We ran rev-vdW-DF2 on the reaction Ir(EtCp)(CO)2* + O* → Ir(EtCp)(CO)* + CO2* on Ir(111) precovered with 7.4 O per nm² (1.61 nm² cell) and found that its iridium-carbon distance in the activated complex (bond being broken) is 1.93 Å, its forming C-O bond distance at the TS is 1.76 Å, its magnitude of the imaginary vibrational wavenumber at the saddle point, slab kept rigid is 377 cm^-1, its q_Bader(ads) at the TS is -0.18 e and its ZPE difference between transition state and initial state is 0.00 eV.
We ran DFT-HSE06 on the N–Si complex (N_i–Si_Al) in wurtzite AlN (charge +1, spin 1/2, about Cs symmetry, nucleus: Al with 4 N at 1.87 to 1.88 Å, 3.7 Å from the atom with the most spin, mean of 2 alike) (remark: the isotropic part lacks core polarization) and found that its aluminum-27 A-tensor principal value closest to zero is 3.32 MHz, its ²⁷Al principal hyperfine constant Aii (middle in magnitude) is 3.37 MHz and its ²⁷Al principal hyperfine constant Aii (largest in magnitude) is 5.05 MHz.
When an O atom (bonded to 4 In at 2.10 to 2.19 Å) in amorphous In2O3 (defect-free, quenched sample 7) is calculated with HSE06 on r2SCAN geometries (remark: such values missed their lab check; a learned potential made the glass), the C_Q (e²qQ/h) of ¹⁷O is -1.69 MHz.
When a Si atom (bonded to 1 F at 1.62 Å, 1 O at 1.62 Å and 2 Si at 2.32 to 2.35 Å; bonded to the added F; 1.1 Å into the Si from the interface) at a regular Si-Si bond with added F (charge 0; spin moment 1 μB; 0.9 Å into the Si from the interface) in a stack of Si4O5N2 on Si(001) is calculated with HSE06 ΔSCF (remark: atoms' shifts narrowly missed their lab check; one small model of the interface; the mean of any spin-split line; a bond of the stack has broken; the frozen core made Si's shifts 12% too large in test molecules), the Si 2p core-level shift relative to the same atom in the defect-free structure is 0.87 eV.
When the reaction Mg(CH3)* + F* + Al(CH3)3(g) → Mg(CH3)2* + AlF(CH3)2(g) at a top Mg atom (originally bonded to 3 O and 3 F) on fluorinated MgO(111), with 13.1 F per nm² (simulation cell with a 1.22 nm² cross-section parallel to the surface) is calculated with ωB97M-V//r2SCAN+rVV10 (remark: not checked against measurements), the ligand-uptake reaction energy is 1.09 eV.
We ran DFT-r2SCAN on cubic As1 B1 (F-43m) ([111] tensile test at a constant confining pressure of 4 GPa, other stresses relaxed, stress and strain measured from the hydrostatically compressed state) and found that its relative change in volume ΔV/V0 under 1% tensile strain is 0.8 %, its relative change in volume ΔV/V0 under 2.5% tensile strain is 2.0 %, its relative change in volume ΔV/V0 under 5% tensile strain is 4.1 %, its relative change in volume ΔV/V0 under 7.5% tensile strain is 6.2 %, its relative change in volume ΔV/V0 under 10% tensile strain is 8.4 % and its relative change in volume ΔV/V0 under 12.5% tensile strain is 10.7 %.
When Be_Ga at the As-core Lomer edge dislocation in cubic As1 Ga1 (F-43m) (Burgers vector 1/2⟨110⟩, line along ⟨110⟩, glide plane (001), core structure: 5/7 ring, one defect per 16.0 Å of line) is calculated with dielectric-dependent r2SCAN hybrid on r2SCAN geometries (remark: the same calculation in r2SCAN missed its lab check in Si; includes the potential of a charged line, which depends on the cell; the crystal between the cell's cores is strongly sheared), the dislocation binding energy of the defect with charge -1, positive if attractive is 0.58 eV.
We ran r2SCAN+rVV10 on initially bare 4H-SiC(11-20), after adsorbing 3.7 HCl per nm² (1.07 nm² cell) and found that its back bonds broken per computational cell is 0.
When the ligand transfer O* + TiF4 → O-TiF3* + F*, which hands F to a top Sn atom (originally bonded to 5 O) on bare rutile SnO2(110) (1.29 nm² cell) is calculated with r2SCAN+rVV10 (remark: not checked against measurements; sensitive to the slab's thickness), the adsorption energy of the reactant in the initial state, negative when bound is -2.21 eV and the reaction energy referenced to the separated reactants is -2.15 eV.
We ran HSE06-D3(BJ) on r2SCAN+rVV10 geometries on a bilayer of H-MoSTe (S-Mo-Te from the bottom) sliding from AbA BaB to AbA CbC stacking (stacking listed bottom to top, anions in uppercase) (remark: not checked against measurements; rough, as the gap is nearly or fully closed) and found that its change in the electrostatic potential offset (upper vacuum plateau minus lower) is -60.4 mV and its switchable out-of-plane polarization P_2D (half the absolute change in dipole per area) is 0.267 pC/m.
We ran DFT-r2SCAN on diamond-structure Si (Fd-3m) in which Cd replaces 1.56% of the atoms (N_Cd = 7.7×10²⁰ cm⁻³) (ordered doping, neutral -43m-symmetry centers, lattice parameters constrained to those of the undoped r2SCAN crystal) (remark: not checked against measurements) and found that its mean radius R1 of the first coordination shell of Cd is 2.513 Å, its magnitude of the Cd off-centring from the lattice site is 0.00 Å, its total moment μ_tot per dopant is 0.54 μ_B and its mean radius R1 of the replaced atom's first coordination shell in the dopant-free host is 2.357 Å.
When a Ga atom (bonded to 5 O; 2.92 Å from the defect) at interstitial H (charge -1; as a hydroxyl; nearest metals Ga at 2.3 Å, Ga at 2.5 Å, Ga at 2.5 Å, Ga at 2.9 Å and In at 3.3 Å) in amorphous In-Ga-Zn oxide (In:Ga:Zn = 1:4:1) is calculated with LAK on r2SCAN geometries (remark: such values missed their lab check; a learned potential made the glass; metals trap two of the electrons, and in HSE06 such forms are almost never as stable as charge +1; includes a lasting rearrangement of the glass), the ⁷¹Ga quadrupole coupling C_Q (eQV_zz/h) is -20.2 MHz.
When a Zn atom (bonded to 4 O; 3.44 Å from the defect) at an O vacancy (charge +2; the missing O was bonded to 2 In and 1 Zn; nearest metals In at 2.1 Å, Zn at 2.2 Å, In at 2.3 Å, Zn at 2.6 Å and Zn at 3.2 Å) in amorphous indium zinc oxide with an atomic In:Zn ratio of 1:2 is calculated with DFT-r2SCAN (remark: not checked against measurements; a learned potential made the glass; without the cell's charged background, about 0.2 eV higher per unit of positive charge; with the core hole its sign may differ), the ΔEB(Zn 1s, initial state) with respect to the pristine-film Zn average is -0.24 eV and the initial-state Zn 1s core-level shift (CLS) from the same atom's binding energy in the pristine structure is -0.06 eV.
We ran DD-RSH-CAM on a Ga atom occupying a Sr lattice site (GaSr) in Aurivillius-phase SrBi2Ta2O9 (Cmc2_1) and found that its dNN(Ga–O) at q = +1 is 1.87 Å, its off-center displacement of Ga (charge state +1) is 0.90 Å, its dNN(Ga–O) at q = -1 is 2.59 Å and its off-center displacement of Ga (charge state -1) is 0.07 Å.
We ran DFT-r2SCAN on N on P's site next to a vacancy of P in zinc-blende InP (F-43m) (charge -1, C1 symmetry, local vibrational mode: the highest of 3) and found that its harmonic ¹⁴N → ¹⁵N isotope shift for the defect N atom is -14.6 cm^-1.
When Sn on Se's site in zinc-blende ZnSe (F-43m) (neutral, 2 unpaired electrons, 1e20 defects/cm³) is calculated with r2SCAN + T-matrix and Boltzmann transport (remark: this method missed its lab check; leaves out scattering by the defect's spin or reorientation; rough, as its electronic state depends on the k-points; rough, as a distortion around the defect is nearly unstable), the 300 K lattice thermal conductivity with phonon MFPs boundary-limited to 20 nm is 3.13 W m-1 K-1, the 300 K lattice thermal conductivity with phonon MFPs boundary-limited to 100 nm is 5.07 W m-1 K-1 and the 300 K lattice thermal conductivity with phonon MFPs boundary-limited to 1000 nm is 6.60 W m-1 K-1.